Formula  Space group  Case  Theory  Remark  Result  observed
SnSeTe (001)  Pnma, #62  8.8 Å film  r2SCAN meta-GGA  doubtful: it includes the strain energy of another functional's geometry  surface energy 0.2 J/m²  -
MgNi2In  -  (10-10) film, about 11 Å thick (on the ordered crystal's own axes), with Al for the outermost In  DFT (PBEsol)  -  calculated band gap 0.0 eV  -
ordered Mg0.5Zn0.5Te (110)  I-42d, #122  11.1 Å film  r2SCAN meta-GGA  -  electron affinity 3.2 eV  -
La2ScRh4Ge3  C222  Zn substituting for Ge (5-fold site), 1 in 9  DFT (PBEsol)  -  substitution energy 1.4 eV  -
triiron aluminide (Fe3Al)  P4/mmm, #123  -  DFT (PBEsol)  -  density of states within about 0.4 eV of the Fermi level 1.027 states/eV per atom; spin polarisation near the Fermi level -17.29 %; largest spin moment on one atom 2.394 μB  Fe3Al (ordered bcc, Fm-3m): ordered moment = 2.14 μB (for Fe, Fe site with eight Fe neighbours)
LaNi2In  Pmma, #51  Cd incorporated on the In sublattice, 1 in 8  DFT (PBEsol)  -  density of states within about 0.4 eV of the Fermi level 0.671 states/eV per atom  -
titanium (Ti)  P6/mmm, #191  -  r2SCAN+rVV10  -  density of states within about 0.4 eV of the Fermi level 1.009 states/eV per atom  -
CaCu2Si  R-3m  -  SCAN+rVV10  -  density of states within about 0.2 eV of the Fermi level 0.322 states/eV per atom; mean Fermi velocity 7.187 10⁵ m/s  -